First-principles data

formula & space group & case & theory & result \\
\hline
In2IrSr & Cmcm & - & HSE06 & DOS within ~0.4 eV of EF 0.407 states/eV per atom \\
Ge3Si5Sn8 & Pm & - & HSE06 & DOS within ~0.4 eV of EF 0.052 states/eV per atom \\
Ga4Pd6Y & P-6m2 & mercury replacing gallium (9-fold site), site fraction 1/12 & r²SCAN & DOS within ~0.4 eV of EF 0.386 states/eV per atom \\
WTi3O8 & C2/m & neutral Ti vacancy (site 2 of 2), 36-atom cell & HSE06 & DOS within ~0.4 eV of EF 0.111 states/eV per atom; DOS spin polarization near EF 53.81 %; total spin moment ms of the cell 2 Bohr magnetons; highest spin magnetic moment among all atomic sites 0.376 Bohr magnetons \\
Co3Si4Zr2 & P2_1/c & tantalum replacing zirconium, site fraction 1/8 & r²SCAN & DOS within ~0.4 eV of EF 0.491 states/eV per atom \\
Al2As3In6N4P & Cm & - & PBEsol & DOS within ~0.4 eV of EF 0.086 states/eV per atom; E_mix (ref. In3AlN2As2 and In3AlN2P2, both Pm) 1.101 meV per atom \\
Ag15Pt & P-6m2 & neutral silver self-interstitial, 32-atom host supercell & v2-sregTM & DOS within ~0.4 eV of EF 0.285 states/eV per atom \\
Nb7C3N4 & P-6m2 & - & r2SCAN-L & DOS within ~0.4 eV of EF 0.473 states/eV per atom \\